DFT results

Crystal  System  Theory  Remark  Result
hydrogen interstitial (H_i) in the vicinity of the monolayer MoS2/a-HfO2 interface  on the a-HfO2 side, 0.5 Å from interface 2, bonds: 1 O at charge +1, 1 Hf at charge -1  TASK  one site in one model; one charge is only metastable; the same calculation in HSE06 missed its lab check  trap level E_t(+1/-1) measured from E_V of the MoS2 monolayer 2.92 eV
hydrogen interstitial (H_i) in the vicinity of the monolayer MoS2/a-SiO2 interface  at a depth of 0.4 Å inside the single-layer MoS2 measured from interface 1, with 1 O bond(s) in the +1 charge state and 1 H bond(s) in the -1 charge state  HISS  one site in one model; a metastable level in HSE06; the defect moves or rebonds away from this site; its depth differs with its charge; the same calculation in HSE06 missed its lab check  trap level E_t(0/-1) measured from E_V of the MoS2 monolayer 1.87 eV